MACE-MPA-0+D3(BJ) (machine-learned potential) gives HgK2Te4Ti (space group I-42m) (ε_biax = -1.5% in the (001) plane) an E_strained − E_unstrained of 1.555 meV/atom and a ⟨σ∥⟩ (tension positive) of -0.518 GPa.
PBEsol predicts that Ga2InBAs4 (space group Pm) (+3.6% biaxial strain in the (001) plane, other dimensions held) has an E_strained − E_unstrained of 28.96 meV/atom and a ⟨σ∥⟩ (tension positive) of 5.490 GPa.
PET-MAD-S 1.6 (machine-learned potential) predicts that ordered Ga0.25Al0.75N (space group P3m1) (ε_biax = -1% in the (0001) plane) has an E_strained − E_unstrained of 3.012 meV/atom and a ⟨σ∥⟩ (tension positive) of -4.605 GPa.
GFN1-xTB (tight binding) gives ordered Ga0.875Al0.125P (space group P3m1) (ε_biax = -3% in the (0001) plane) an E_strained − E_unstrained of 21.15 meV/atom and a ⟨σ∥⟩ (tension positive) of -5.322 GPa.